Computed values

ZrHfGe$_2$O$_8$ (Cm, #8); r2SCANh+SOC; theoretical energy band gap: 5.3 eV
Ga$_2$Lu$_2$La (Fmmm, #69); OFR2; theoretical energy band gap: 0.0 eV
In$_7$Pd$_5$ (I4mm, #107); DFT (r2SCAN); D(E) averaged from about 0.4 eV below to about 0.4 eV above E$_F$: 0.345 states/eV per atom
Sn$_6$SiO$_8$ (F$\bar{4}$3m, #216); MS0; average electron effective mass: 0.45 m₀
ZrTi2Ru3 (P4/mmm); PET-MAD-S 1.6 (machine-learned potential); volume: 16 A^3/atom
GaZnTi$_6$ (Pm$\bar{3}$, #200); DFT (PBEsol); E$_f$: -0.3 eV per atom
InHfTi$_2$ (Cmmm, #65); hybrid DFT (HSE06); theoretical energy band gap: 0.0 eV
In$_2$Pd$_4$YCa (P$\bar{6}$m2, #187); TM; volume: 20 A^3/atom
Al$_3$Cu$_2$ZnZrSc$_2$ (Amm2, #38); DFT (LDA); theoretical energy band gap: 0.0 eV
BiMgSbF$_8$ (Cm, #8); PET-MAD-S 1.6+D3(BJ) (machine-learned potential); volume: 14 A^3/atom
Si2CN4 (Aea2), -2.4% uniaxial strain along [100]; DFT (r2SCAN); volume: 13 A^3/atom
Sc2S3 (R-3), at 2 GPa; DFT (r2SCAN); lattice parameter along the a axis: 6.368 Å; unit-cell parameter c: 18.06 Å; ρ: 2.924 g/cc; average distance from each atom to its closest neighbor: 2.529 Å; shortest S–neighbor distance in the first coordination shell: 2.521 Å; longest S–X distance (X = first-shell neighbor): 2.635 Å [experiment: Sc2S3 (orthorhombic, Fddd) at ambient pressure: density = 2.96 g/cm³ (powder, x-ray diffraction)]